Computed values

Task: estimate the transition-state theory on r2SCAN+rVV10 with RPBE's prefactor result for a single Sn adatom on Co(0001) (remark: this method missed its lab check on barriers; only a scale, as the barrier is under 3 kT).
Answer: hop frequency per pathway in the easiest direction at 250 °C 8.7e+10 s⁻¹ and hop frequency per pathway in the easiest direction at 400 °C 1.4e+11 s⁻¹

Q: What does GGA-PBEsol give for the surface step with line direction [010] on the (100) plane of iridium (Fm-3m) (unreconstructed, one layer high, from the vicinal (401) surface with terraces 7.7 Å wide) (remark: the same calculation in r2SCAN+rVV10 missed its lab check)?
A: The step formation energy E_step per unit cell along the step is 531 meV and the step line energy is 138.5 meV/Å.

Q: What does r2SCAN-D4//ωB97X-D3(BJ) give for the gas-phase ion-pair formation e⁻ + WOCl4(OMe2) → WOCl3(OMe2)⁺ + Cl⁻ + e⁻ (remark: not checked against measurements)?
A: The reaction threshold energy from thermochemistry at 0 K is 6.63 eV.

Task: estimate the B2GP-PLYP-D3(BJ)//ωB97X-D3(BJ) result for the gas-phase ion-pair formation e⁻ + Cu(hfac)(vtms) → Cu(vtms)⁺ (rearranged) + hfac⁻ + e⁻ (hfac: hexafluoroacetylacetonato, vtms: vinyltrimethylsilane) (remark: not checked against measurements).
Answer: reaction threshold energy from thermochemistry at 0 K 6.74 eV

Q: What does r2SCAN+rVV10 with PBEsol's Born charges and ε∞ give for a (001) superlattice of perovskite SrTiO3 and BaTiO3 (1 and 1 cation planes in turn, stress-free, space group Cm, pseudocubic axes a ≤ b, single domain at 0 K and fixed strain) (remark: this method missed its lab check; functionals disagree over twofold along one direction; the cell is polar, so this may be a frozen ferroelectric's response; omits the quantum motion that keeps real SrTiO3 non-polar)?
A: The smallest eigenvalue of the static dielectric tensor is 60.3, the middle principal value of the diagonalised static permittivity tensor is 126 and the static dielectric constant κ along the highest-permittivity principal axis is 134.

Q: What does HSE06 at r2SCAN's lattice give for the N_C–N_C pair in 4H-silicon carbide (4H polytype, charge 0, Cs symmetry, local vibrational mode: the highest of 2, in a phonon gap) (remark: its lab check passed, but had no case like this)?
A: The harmonic vibrational frequency is 708 cm⁻¹.

Task: estimate the r²SCAN result for Cl_P in zinc-blende gallium phosphide.
Answer: closest chlorine–gallium distance, charge state -1 2.35 Å, off-centre displacement of the Cl atom at charge -1 1.23 Å, closest chlorine–gallium distance, charge state -2 2.25 Å and off-centre displacement of the Cl atom at charge -2 1.39 Å

Task: estimate the r2SCAN-D4/SMD//B3LYP-D4 with 12 explicit outer waters result for the aqueous-phase deprotonation step [MoCl(OH)3(H2O)2] → [MoCl(OH)4(H2O)]⁻ + H⁺ (remark: the same calculation in ωB97M-V/SMD missed its lab check; the method's mean absolute error on like measurements is 2.6 log units).
Answer: pK_a at 25 °C 3.6

Q: What does rev-vdW-DF2//r2SCAN+rVV10 give for the etch reaction ZnF2(s) + HNMe2(g) → ZnF(NMe2)(g) + HF(g) of bulk solid ZnF2 (P42/mnm) (remark: only r2SCAN+rVV10 has a lab check's verdict)?
A: The net reaction energy per atom removed is 2.69 eV.

Task: estimate the GGA-PBEsol result for Si_N in boron nitride (F-43m) (charge -1).
Answer: d(Si–B) for the 4 closest B atoms 1.79 Å and Si–B stretching force constant for the 4 nearest B neighbors 26.6 eV/Å²

Q: What does rev-vdW-DF2 on r2SCAN+rVV10 geometries give for the reaction Si-C + H2O → Si-OH + H-C of one molecule with one Si-C bond in amorphous SiC:H with a hydrogen content of 42 at.% (simulation cell Si40C44H60) (at one 1.9 Å bond picked as typical, with the attacked Si bonded to 4 C, and the leaving C to 2 H and 2 Si at angles of 106°, 108° and 109° to the bond) (remark: barely checked against measurements; the glass is a bond-switching model; probably about 0.2 eV too low, to judge by coupled cluster on molecules)?
A: The energy of the transition state with respect to the separated reactants (free molecule and glass) is 2.74 eV and the energy barrier relative to the most stable pre-reaction complex at the bond is 2.90 eV.

Q: What does CCSD(T)//ωB97X-D3(BJ) give for the gas-phase DI process e⁻ + TiF3(NH3) → 2e⁻ + TiF3⁺ + NH3 (remark: not checked against measurements)?
A: The reaction threshold energy from thermochemistry at 0 K is 10.46 eV.

Task: estimate the rev-vdW-DF2 result for an ordered monolayer of the thiol C12H26S (R-SH → RS* + ½ H2, R = dodecyl) on Cu(111) (clean surface) (3.64 molecules per nm², 1 per cell) (remark: this kind of calculation missed its lab check; without the metal adatoms that real thiolates bind; such tilts were far too large).
Answer: inclination of the molecular tails to the surface normal 53 °

Q: What does r²SCAN give for an In atom (bonded to 5 O; 3.16 Å from the defect) at an O vacancy holding two H (charge +2; as one H on metal and a hydroxyl; the missing O was bonded to 3 In; nearest metals In at 1.8 Å, In at 2.2 Å, In at 2.3 Å, In at 3.7 Å and In at 3.7 Å) in amorphous indium gallium oxide with an atomic In:Ga ratio of 3:1 (remark: not checked against measurements; a learned potential made the glass; without the cell's charged background, about 0.2 eV higher per unit of positive charge; with the core hole its sign may differ)?
A: The initial-state chemical shift of the In 1s binding energy from its mean in the defect-free film is 0.15 eV and the ΔE_B(In 1s, initial state) with respect to the same site in the defect-free cell is 0.10 eV.

Q: What does ωB97M-V//r2SCAN+rVV10 give for the reaction Hf(NEtMe)4 → HfC12H32N4(H)* (in which the surface's O-H bond parts, with what it took from the surface in brackets; Hf(NEtMe)4 = tetrakis(ethylmethylamido)hafnium) at a full inhibitor layer of butanethiol (bound by BuSH + OH* → C4H9S* + H2O; 3.3 per nm²) on amorphous HfO2 with 6.7 OH per nm² (1.19 nm² cell) (remark: not checked against measurements; one patch of a glass that a learned potential made)?
A: The reaction energy to the adsorbed products, relative to the separated reactants is -1.87 eV.

Q: What does r2SCAN+rVV10 give for La-doped polar orthorhombic ZrO2 (Pca2₁) with La on 12.5% of cation sites and charge-compensating vacancies on 3.12% of O sites (stress-free, one quasi-random Zr28La4O62 cell) (remark: the polar phase is strongly distorted)?
A: The volume per cation site is 35.21 Å³ and the average anion off-centering along the polar direction, relative to the fluorite sites is 0.179 Å.